Computed values

formula & symmetry & case & functional & result \\
\hline
U2Ni2Sn & P4/mbm & (100) surface, 13.3 Å film & PBEsol & density of states N(E) averaged over approximately EF ± 0.2 eV 1.819 states/eV per atom; DOS spin polarization near EF 47.01 %; highest spin magnetic moment among all atomic sites 1.172 μ_B \\
CdCu₂SiSSe₃ & Cm & - & PET-OMAD-S+D3(BJ) (machine-learned potential) & atomic volume 20 Å3/atom \\
Pt₆Co₅W(010) surface & Cmmm & 17.0 Å thick & r2SCAN+rVV10 & density of states N(E) averaged over approximately EF ± 0.2 eV 0.621 states/eV per atom; DOS spin polarization near EF -35.98 %; highest spin magnetic moment among all atomic sites 2.195 μ_B \\
Ca2NH & Fd-3m & - & r2SCAN & isotropic aggregate VP 6.876 km/s; transverse wave speed cT in a polycrystalline solid 4.193 km/s; Debye temperature from elastic constants 546.9 K \\